Computed values

Compound  Symmetry  Case  Method  Remark  Result
Sc4Ag2ZnGa(11-20) slab  R-3m  d_slab = 11.8 Å  HSE06  -  work function 3.83 eV
Ruddlesden-Popper Ba2SnO4  I4/mmm  (100) surface, 10.4 Å film  r2SCAN  -  calculated band gap 2.34 eV
4H-Ge  P63/mmc  Ir substituting for Ge (site 2 of 2), 1 in 32  HSE06  doubtful: it includes the strain energy of another functional's geometry  substitution energy 0.91 eV
delta′-Ti2N  I41/amd  La substituting for Ti, 1 in 20  PBEsol  -  density of states within about 0.4 eV of the Fermi level 0.567 states/eV per atom
Rb2NaHgF6  I4/m  -  r²SCAN+SOC  -  calculated band gap 0.00 eV
Sr2Ir  -  slab model of the (110) surface, ~8 Å thick, outermost Ir replaced by Pt  r2SCAN  -  work function 2.72 eV
Cd5OS4(1 0 0) slab  I-4m2  d_slab = 4.1 Å  HSE06  doubtful: the cells may differ in a second way, such as a distortion that only some of them made, so their differences needn't come from the stated change  ionization energy 6.21 eV
Ta2CrCo3  R-3m  nickel on the cobalt site (NiCo), substituted fraction x = 1/12  HISS  -  density of states within about 0.4 eV of the Fermi level 0.476 states/eV per atom
GaAl4As2Sb3  Cm  (010) surface, 6.3 Å film  r2SCAN  -  electron affinity 4.83 eV
Fe3PtNi8  P2/m  neutral iron-on-nickel antisite (FeNi) (site 4 of 5), 24-atom supercell  HSE06  -  density of states within about 0.4 eV of the Fermi level 0.208 states/eV per atom; spin polarisation near the Fermi level -9.86 %; net spin moment of the cell 36.03 μB; largest spin moment on one atom 3.517 μB
ordered Hg0.5Zn0.5S  -  slab model of the (11-20) surface, slab thickness of about 8 Å, indexed in the ordered cell, S atoms nearest the surface replaced with Te  HSEsol  -  calculated smallest direct gap 2.313 eV
LiMgInO3  Imm2  -  HSEsol  -  calculated smallest direct gap 4.452 eV